crystal & system & functional & remark & shortest distance from the molecule's H to the surface's O [Å] & net Bader charge of the adsorbed molecule [e] \\
\hline
amorphous SiO2 with 4.1 OH per nm² & NH3 adsorbed on a full inhibitor layer of (dimethylamino)trimethylsilane (bound by SiMe3(NMe2) + H* → SiC3H9* + C2H7N; 2.8 per nm²), 1.45 nm² cell & r2SCAN+rVV10 & one patch of a glass that a learned potential made; the slab has a lower form & 2.24 & 0.00 \\